First-principles data

formula, symmetry, theory, V/N [A^3/atom]
TiRhCu2Ni2, Imm2, DFT (PBEsol), 12.0